formula  case  theory  remark  result
gaseous IrOCl2  name: dichlorooxoiridium  CCSD(T)//ωB97X-D3(BJ)  not checked against measurements  vertical ionization potential 9.65 eV; adiabatic IE 9.58 eV; EA_adiab 2.80 eV; anion vertical electron detachment energy (VEDE) 3.25 eV
gaseous SeCl(NEtMe)  name: chloro(ethylmethylamido)selenium  r²SCAN-D4//ωB97X-D3(BJ)  not checked against measurements  vertical ionization potential 8.39 eV; adiabatic electron affinity (anion is a weakly bound complex of fragments) 1.73 eV; vertical electron detachment energy of the weakly bound anionic fragment complex 3.55 eV